Calculated properties

KBa2CrCl8 (space group P-1) by r²SCAN+U+rVV10 → enthalpy of formation -2.28 eV/atom
Na2FeAlO4 (space group P2/m) by r²SCAN+U → enthalpy of formation -2.31 eV/atom
MnGe2Br6 (space group C2/m) by r²SCAN+U+rVV10 shifted to the HSE06 gap → n (λ = 589 nm, E at 34° to a) 2.34, refractive index along the b axis at 589 nm 2.45, refractive index n for 589 nm light polarised at 48° to the c axis 2.46
C12H11N3O4 (space group P21) by r²SCAN+rVV10 → average Bader volume of C 9.8 Å³, average Bader volume of H 5.0 Å³, average Bader volume of O 16.6 Å³, average Bader volume of N 12.5 Å³
UCrP (space group P2<sub>1</sub>/m, No. 11) by DFT (r2SCAN) → V<sub>zz</sub> at the Cr nucleus 2.08 ×10²¹ V/m², Cr quadrupolar asymmetry parameter η<sub>Q</sub> 0.03, Cr quadrupolar coupling constant C<sub>Q</sub> (absolute value) 7.55 MHz, maximum chromium nuclear quadrupole resonance (NQR) frequency 3.77 MHz, V<sub>zz</sub> at the P nucleus 0.67 ×10²¹ V/m², P quadrupolar asymmetry parameter η<sub>Q</sub> 0.59
perovskite cadmium titanate (space group Pnma, No. 62) by DFT (r2SCAN) → Cd 4d orbital occupancy per atom 9.9, DOS-weighted average of E − E<sub>VBM</sub> over occupied Cd 4d states -6.43 eV, Ti 3d orbital occupancy per atom 2.0, DOS-weighted average of E − E<sub>VBM</sub> over occupied Ti 3d states -3.21 eV, O 2p orbital occupancy per atom 5.0, DOS-weighted average of E − E<sub>VBM</sub> over occupied O 2p states -2.21 eV
TaP<sub>2</sub>NCl<sub>12</sub> (space group C2/c, No. 15) by r²SCAN with spin–orbit coupling → magnitude of the valence-band spin splitting 0.00 meV, spin-splitting parameter α of the valence band 0.00 eV Å, spin splitting Δ<sub>CB</sub> 0.00 meV, linear spin-splitting coefficient of the conduction band 0.00 eV Å
CuZnSe<sub>2</sub> (space group Cm, No. 8) by DFT (r2SCAN) → ħω_p 3.14 eV, √⟨v_F²⟩ 3.90 ×10⁵ m/s, ρλ 20.7 ×10⁻¹⁶ Ω m², min. plasma freq. 2.52 eV, largest principal plasma frequency 3.69 eV, figure of merit ρλ along the optimal transport axis 15.2 ×10⁻¹⁶ Ω m²